DFT results

Q: What does GGA-PBE give for a 2D slab of WSe<sub>2</sub> (ε<sub>biax</sub> = -1.2% in plane)?
A: The average nearest-neighbor distance ⟨d<sub>NN</sub>⟩ is 2.554 Å, the thickness t measured between outermost atomic centres is 3.806 Å, the smallest first-neighbour distance of tungsten is 2.526 Å and the longest W bond length in the first coordination shell is 2.777 Å.

Task: estimate the rev-vdW-DF2 result for a 2D slab of GeSb<sub>2</sub>Te<sub>4</sub>.
Answer: average nearest-neighbor distance ⟨d<sub>NN</sub>⟩ 2.981 Å, thickness t measured between outermost atomic centres 11.15 Å, a-axis lattice constant 4.237 Å and mean first-shell distance ⟨R⟩ for the Te site 3.040 Å

Task: estimate the GGA-PBEsol result for InGaNAs (R3m) (applied [0001]–[1-100] shear of +3.38%).
Answer: average nearest-neighbor distance ⟨d<sub>NN</sub>⟩ 2.237 Å, smallest first-neighbour distance of gallium 2.131 Å and longest Ga bond length in the first coordination shell 2.135 Å

Task: estimate the GGA-PBEsol result for Ba<sub>2</sub>TiTaO<sub>6</sub> (P4/mmm) (-3% (001) biaxial strain, out-of-plane dimension fixed).
Answer: average nearest-neighbor distance ⟨d<sub>NN</sub>⟩ 2.123 Å, smallest first-neighbour distance of oxygen 1.956 Å and longest O bond length in the first coordination shell 2.029 Å

Q: What does GGA-PBEsol give for Rb<sub>2</sub>Pd<sub>3</sub>Se<sub>4</sub> (Fddd) (+2% uniaxial deformation along [010], cell otherwise fixed)?
A: The average nearest-neighbor distance ⟨d<sub>NN</sub>⟩ is 2.716 Å, the smallest first-neighbour distance of rubidium is 3.630 Å and the longest Rb bond length in the first coordination shell is 4.240 Å.

Task: estimate the GGA-PBE result for LuTaO4 (P-4m2) (remark: doubtful).
Answer: average nearest-neighbor distance ⟨d<sub>NN</sub>⟩ 2.075 Å, cell parameter along the c axis 5.392 Å and mean bond length between the Lu site and its 4 nearest neighbours 2.144 Å

Q: What does GGA-PBEsol give for TiGeC<sub>2</sub> (P6<sub>3</sub>mc) (lattice fixed to that of TiSiC<sub>2</sub>)?
A: The average nearest-neighbor distance ⟨d<sub>NN</sub>⟩ is 1.946 Å and the mean bond length between the Ge site and its 4 nearest neighbours is 1.944 Å.

Q: What does r²SCAN give for Ge<sub>2</sub>SiN<sub>4</sub> (Cc) (applied [010]–[001] shear of +1.12%)?
A: The average nearest-neighbor distance ⟨d<sub>NN</sub>⟩ is 1.779 Å, the smallest first-neighbour distance of nitrogen is 1.741 Å and the longest N bond length in the first coordination shell is 1.875 Å.